Calculated properties

## Al5N2As3 (R3m), at 3 GPa
r2SCAN meta-GGA results
remark: without LO-TO splitting
top zone-centre optical mode: 732 cm-1